DFT results

Cl-terminated Si(100)-(2×1) (one Cl per dimer atom), Hf atom (in C13H17HfO; bonded to O and 10 C, and to Cl of the surface) of reacted Hf(MeCp)2Me(OMe) (split into C13H17ClHfO (with Cl from the slab, with no bond to the surface) and CH3 (on Si)), surface coverage 0.42 nm⁻² / PBEsol ΔSCF on r2SCAN+rVV10 geometries (remark: its lab check passed, but had no case like this; its calibration, in a metal, may not carry over; other products may be lower; less sure for a transition metal in a compound) / Hf 4f7/2 core ionization energy (relative to the vacuum level of the surface with no adsorbate, calibrated using one experimental peak): 20.73 eV
2H-moly disulfide (space group P63/mmc), F–O complex (F_S–O_S), 2H polytype, at the measured lattice, charge +1, C3v symmetry, atom: the defect's F, with 3 Mo and 1 O as neighbours / r2SCAN / Einstein wavenumber ν̃_E in the stiffest direction with the remaining atoms held fixed: 428 cm^-1 / middle principal Einstein frequency of the atom with the rest of the lattice held fixed: 277 cm^-1 / single-atom vibrational frequency in the softest direction with all other atoms frozen: 275 cm^-1